Calculated properties

clean Cu(111), reaction HfCp(NMe2)3 → Hf(C5H5)(NMe2)2* + NMe2* (HfCp(NMe2)3 = (cyclopentadienyl)tris(dimethylamido)hafnium) at a full inhibitor layer of diethyl sulfide (bound by Et2S → C4H9S* + ½ H2; 2.7 per nm²), less one molecule per cell,, 1.48 nm² cell, gas at 10 Pa by transition-state theory on optB88-vdW//r²SCAN+rVV10 (remark: not checked against measurements; an unconfirmed saddle; the inhibitors move aside, over an unknown barrier; with estimated vibrations) => base-10 logarithm of the unimolecular rate constant from the adsorbed state in s⁻¹ at 250 °C -6.0
Mg-doped polar orthorhombic Hf0.5Zr0.5O2 (Pca2₁) with Mg on 3.12% of cation sites and charge-compensating vacancies on 1.56% of O sites, (111) film at -2% biaxial strain, one quasi-random Zr16Hf15MgO63 cell by r²SCAN+rVV10 (remark: not checked against measurements) => cell length a 5.196 angstrom, unit-cell dimension along the b axis 5.013 angstrom, unit-cell parameter c 5.042 angstrom
monoclinic (P21/c) ZrO2 with La on 6.25% of the cation sites and compensating vacancies on 1.56% of the O sites, clamped to the polar phase's (001) plane at 0% biaxial strain, in its own lowest orientation, one quasi-random Zr30La2O63 cell by r²SCAN+rVV10 (remark: not checked against measurements) => mean static dielectric constant at fixed strain 20.6, static permittivity normal to the film at fixed strain, with its long axis along the film's normal and its twofold axis in the film's plane 17.5, ⟨ε_∞⟩ 4.89, smallest principal component of the clamped static dielectric tensor 17.2, ε_2^S (static, ε_1^S ≤ ε_2^S ≤ ε_3^S, principal values) 22.0, maximum principal static dielectric constant, strain-clamped 22.6
the gas-phase dissociative ionization e⁻ + RhI4 → RhI3 + I⁺ + 2 e⁻ by B2GP-PLYP-D3(BJ)//ωB97X-D3(BJ) (remark: not checked against measurements; includes a large, rough spin-orbit shift; a ground state's spin is unsure) => thermodynamic threshold energy at 0 K 11.78 eV
InGaZnO4 quenched into the amorphous state at 3 K ps⁻¹, H atom (of a hydroxyl; nearest O at 1.018 and 1.67 Å; its O has Ga at 1.93 Å (which has 4 O), In at 2.25 Å (5 O), Zn at 2.27 Å (4 O)) at interstitial H (charge -1; as a hydroxyl; nearest metals Zn at 2.4 Å, Ga at 2.5 Å, In at 2.6 Å, In at 2.7 Å and Zn at 3.0 Å) by DFT-r2SCAN (remark: such values missed their lab check, which had only other elements; a learned potential made the glass; it may ionize in a larger cell; metals trap two of the electrons, and in HSE06 such forms are almost never as stable as charge +1; includes a lasting rearrangement of the glass) => ²H quadrupole coupling constant C_Q 0.160 MHz, EFG tensor asymmetry 0.05
t-ZrO2 (space group P42/nmc) with 6.25% Ge on cation sites and 1.56% uncompensated V_O per O site, stress-free, one quasi-random Zr30Ge2O63 cell by DFT-HSE06 (remark: not checked against measurements) => shortest lattice parameter of the pseudocubic cell 5.073 angstrom, intermediate pseudocubic lattice parameter 5.074 angstrom, largest of the three pseudocubic cell lengths 5.205 angstrom
interstitial H in amorphous In-Zn oxide (In:Zn = 1:1), 162-atom sample no. 3, Fermi level at the conduction band minimum, against ½H2 by DFT-r2SCAN (remark: a learned potential made the glass; the activation energy is too high, to judge by measurements) => formation plus migration energy for long-range diffusion, from the lowest-energy site, charge state +1 -0.28 eV
the gas-phase dissociation C2H3⁻ → C2H2 + H⁻, parent molecule: vinyl radical by ωB97M-V//ωB97X-D3(BJ) (remark: not checked against measurements) => 0 K dissociation energy 1.47 eV
CuAu-I ordered InGaAs2 (space group P-4m2), Ga on As's site, In and Ga in alternate (001) planes (the real alloy is mostly random), charge 0, atom: In with 3 As at 2.61 to 2.74 Å and 1 Ga at 2.75 Å, 2.7 Å from the defect by DFT-r2SCAN => QTAIM atomic charge of In in the ground state 0.54 e, defect-induced change in the Bader charge on indium -0.17 e
Si(111) whose top-layer Si atoms each carry one H, etch step (*Si)SiH2F + HF(g) → *SiH + SiH2F2(g) (HF breaking the last Si-Si back bond), 1.15 nm² cell by r²SCAN+rVV10 => r(Si-F) at the TS, bond formed 1.95 angstrom, r(Si-H) at the TS, bond formed 1.78 angstrom, fluorine-hydrogen distance in the transition-state geometry, for the bond that breaks 1.23 angstrom, Si-Si interatomic distance at the saddle point, a bond the reaction breaks 2.63 angstrom, lower-bound estimate of the imaginary harmonic frequency at the transition state 988 1/cm
tetragonal P42/nmc phase of HfO2 with 50% Zr on cation sites, the dopants filling neighbouring cation planes one after another, planes normal to the polar phase's c axis, stress-free, Hf16Zr16O64 cell by HSE06 on r²SCAN+rVV10 geometries => computed VBM–CBM gap (counting any defect levels) 5.94 eV
N on O's site in amorphous In-Ga oxide (In:Ga = 1:5), at an O site originally bonded to Ga at 1.80 Å, Ga at 1.85 Å, Ga at 1.95 Å by DFT-r2SCAN (remark: a learned potential made the glass; not checked against measurements, and a related check on crystals missed; a single hole may be bound too weakly; one site in one model) => effective electron–electron correlation energy U 1.25 eV
freestanding HfO2 membrane with (001) faces and 6 cation layers, derived from the monoclinic P21/c polymorph, 2×1 cell, bare, doped with 2 N for O and 1 O vacancy per 53 Å² cell, dopants in the middle layers by r²SCAN+rVV10 (remark: not checked against measurements) => N solution energy E_sol (NH3 as source, H2O as by-product) 3.438 eV per N, magnitude of the dopant-induced change in the vacuum potential step across the slab 0.15 eV
a-InZnO (In:Zn = 1:3), O atom (bonded to 4 Zn; 3.58 Å from the defect) at interstitial H (charge -1; as H on metal; nearest metals Zn at 1.7 Å, Zn at 1.7 Å, In at 2.6 Å, Zn at 2.8 Å and Zn at 3.0 Å) by HSE06 on r²SCAN geometries (remark: such values missed their lab check; a learned potential made the glass; usually not the lowest form at this charge; includes a lasting rearrangement of the glass) => nuclear quadrupole coupling constant C_Q of ¹⁷O 2.27 MHz
CH2N(ads) → HCN(ads) + H(ads) on Al-terminated Al3Ta(110) by harmonic transition-state theory on r²SCAN+rVV10//rev-vdW-DF2 (remark: the same calculation in rev-vdW-DF2 missed its lab check on barriers) => log10 of the rate constant of the forward reaction in s⁻¹ at 200 °C -2.9, log10 of the rate constant of the forward reaction in s⁻¹ at 300 °C -0.1, log10 of the rate constant of the forward reaction in s⁻¹ at 400 °C 1.9
MoOCl4 adsorbed on silanol-terminated α-cristobalite SiO2(101), 4.9 single (non-geminal) silanols per nm², coverage 0.61 per nm², intact by CCSD(T)-corrected RPA+rSE//r²SCAN+rVV10 (remark: not checked against measurements) => adsorption energy (negative if bound) -0.90 eV